Calculated properties

magnesium oxide, Pd_Mg center, charge 0, spin 1, about Oh symmetry, nucleus: Mg with 6 O at 2.04 to 2.11 Å, 4.24 Å from the atom with the most spin, mean of 6 alike by DD-PBE0 on HSE06 geometries → ²⁵Mg quadrupolar coupling constant C_Q -2.54 MHz, Voronoi spin population of the atom 0.007 electrons